Computed values

C2H2(ads) on TiN(111) with NH termination, one NH on every next nitrogen lattice site, coverage 1.08 per nm², intact | r2SCAN+rVV10 (remark: an idealized termination) | E_def(surface) 3.19 eV | adsorbate contribution to the deformation energy 2.79 eV | interaction energy of the deformed adsorbate and surface -6.54 eV | adsorption energy contribution from nonlocal vdW correlation -0.24 eV | zero-point energy change upon adsorption (ΔZPE) 0.20 eV | highest adsorbate harmonic frequency 3150 cm^-1
monoclinic Hf0.5Zr0.5O2, space group P21/c, doped with magnesium (3.12% of cation sites) and containing 1.56% compensating oxygen vacancies, clamped to the polar phase's (111) plane at +3% biaxial strain, in its own lowest orientation, one quasi-random Zr16Hf15MgO63 cell | r2SCAN (remark: not checked against measurements) | energy relative to the polar orthorhombic Pca2_1 film -49.9 meV per formula unit